Simulation summary

Within r²SCAN, Ru₂MoB [Cmcm, No. 63] is found to have a volume of 12.0 Å³ per atom.